ordered GeS₀.₂₅Te₀.₅Se₀.₂₅, isolated sheet by DFT-HSE06 (remark: doubtful: it includes the strain energy of another functional's geometry) → mixing enthalpy ΔH_mix with respect to Ge₄SSe₃ and Ge₄STe₃ in the same 2D structure 3.577 meV/atom